Simulation summary

LAK ΔSCF on r²SCAN geometries gives the O atom (of those within 4 Å) whose 1s level changes most at an O vacancy (charge 0) in amorphous InGaZnO4 quenched at 3 K/ps (remark: not checked against measurements; a learned potential made the glass; some sites may ionize in a larger cell; some sites include a lasting rearrangement of the glass) an average O 1s chemical shift from the mean oxygen binding energy in the defect-free film (27 sites) of -0.11 eV, an O 1s core-level shift (CLS) from the mean O 1s BE of the defect-free film, minimum across 27 sites of -0.81 eV, a ΔBE(O 1s) relative to the O mean in the defect-free film (max of 27 sites) of 1.00 eV, a 1σ spread of the O 1s core-level binding-energy shift over 27 sites of 0.46 eV, an O 1s core-level shift (CLS) from the mean O 1s binding energy of the defect-free film, averaged over the 3 sites with 2 Ga and 2 Zn nearest neighbours of 0.51 eV and an O 1s core-level shift (CLS) averaged over the 6 sites with 1 In, 1 Ga and 1 Zn as bonded neighbours, referenced to the mean O binding energy in the defect-free film of -0.42 eV.